HSEsol run on (110) Ca₂BiAs surface in P4/mmm, 10.0 Å thin film (remark: doubtful: it includes the strain energy of another functional's geometry) finished: γ_surf = 0.62 J/m²